DFT results

[r2SCAN+rVV10] adsorbed Cr(CO)6 on β-Si3N4(0001) with surface densities of 6.0 nm⁻² NH2 and 6.0 nm⁻² NH, intact molecule, surface coverage 0.67 nm^-2: minimum non-bonding separation of adsorbate O from surface H = 2.52 Å
[r2SCAN+rVV10] Cr(CO)6 adsorbed on α-cristobalite SiO2(101) with 4.9 single silanols per nm², coverage 0.61 per nm², intact: minimum non-bonding separation of adsorbate O from surface H = 2.51 Å